formula & symmetry & theory & result \\
\hline
Ca1 Cu1 & Pm-3m & DFT-LDA & V/N 19.9 Å³ per atom \\
Sc2InSe & P63/mmc & SG4 & calculated electronic band gap 0.00 eV \\